CuCo4Pd2Te12 (space group Cm) | r2SCAN+rVV10 | net magnetic moment 0.00 μB per atom
Si7O4N2 (space group P21, No. 4), (001) surface | r2SCAN | surface energy 1.58 J/m²
Tm2BaO4 (space group Cmcm, No. 63) | r2SCAN (remark: 4f moments left out) | net magnetic moment 0.00 μB per atom
Bi14SnTcAs8S12 (space group P3m1) | r2SCAN | shear modulus 18 GPa | Young's modulus 44 GPa